Task: estimate the harmonic transition-state theory on rev-vdW-DF2 result for Si(CH3)3(OC(CH3)(CHC(CH3)(O)))* dissociation to CH3* + Si(CH3)2(OC(CH3)(CHC(CH3)(O)))* on the (111) facet of iridium (remark: this method missed its lab check on barriers).
Answer: log10 of the forward rate constant in s⁻¹ at 200 °C -0.5, log10 of the forward rate constant in s⁻¹ at 300 °C 1.5, log10 of the forward rate constant in s⁻¹ at 400 °C 3.0, log10 of the backward rate constant in site⁻¹ s⁻¹ at 300 °C and unit coverages -5.7 and log10 of the reactive sticking probability at 300 °C -0.6

Task: estimate the harmonic transition-state theory on RPBE//rev-vdW-DF2 result for H loss from SiH2OCH(CH3)2* to give SiHOCH(CH3)2* and H* on Si-terminated C49-TiSi2(021) (a axis shortest, b axis longest).
Answer: log10 of the forward rate constant in s⁻¹ at 200 °C 7.8, log10 of the forward rate constant in s⁻¹ at 300 °C 8.7 and log10 of the forward rate constant in s⁻¹ at 400 °C 9.3

Q: What does harmonic transition-state theory on optB88-vdW//rev-vdW-DF2 give for SiClI(a) → SiCl(a) + I(a) on the Si-terminated (10-12) face of TaSi2 (remark: the same calculation in rev-vdW-DF2 missed its lab check on barriers)?
A: The log10 of the forward rate constant in s⁻¹ at 200 °C is 12.2, the log10 of the forward rate constant in s⁻¹ at 300 °C is 12.3 and the log10 of the forward rate constant in s⁻¹ at 400 °C is 12.4.

Task: estimate the harmonic transition-state theory on r2SCAN+rVV10//rev-vdW-DF2 result for the dissociation of adsorbed AlH(N(CH3)3) into adsorbed AlH and adsorbed N(CH3)3 on Rh(111) (remark: the same calculation in rev-vdW-DF2 missed its lab check on barriers; the slab's lower magnetic state isn't used).
Answer: log10 of the forward rate constant in s⁻¹ at 200 °C -0.9, log10 of the forward rate constant in s⁻¹ at 300 °C 1.6, log10 of the forward rate constant in s⁻¹ at 400 °C 3.4 and log10 of the backward rate constant in site⁻¹ s⁻¹ at 300 °C and unit coverages 5.4